{"compound": "monoclinic GeNi2Si", "space_group": "P2_1, no. 4", "method": "DFT (LDA)", "electronic DOS in a window of about ±0.2 eV centered on the Fermi energy [states/eV per atom]": 0.342}